Simulation summary

According to DFT-PBEsol, Pt/AlP(2 ML)/Si(110) has a log10 of the density of mid-gap states of 13.90 per eV and cm², a work of separation of 1.90 J/m² and a pinning slope S of 0.072.

According to DFT-PBEsol, (110) GaP in contact with Au has a log10 of the density of mid-gap states of 14.32 per eV and cm², a work of separation of 1.89 J/m² and a pinning slope S of 0.083.

At the DFT-PBEsol level, (110) GaP in contact with Ag shows a log10 of the density of mid-gap states of 14.53 per eV and cm², a work of separation of 1.68 J/m² and a pinning slope S of 0.083.

At the DFT-PBEsol level, Pt/2-plane AlP/GaP(110) with H at the Pt/AlP interface shows a log10 of the density of mid-gap states of 13.48 per eV and cm² and a work of separation of 2.34 J/m².

At the DFT-PBEsol level, zinc on the arsenic-passivated, 2-atomic-plane-thick silicon film on the (110) face of GaP shows a log10 of the density of mid-gap states of 13.61 per eV and cm² and a work of separation of 0.972 J/m².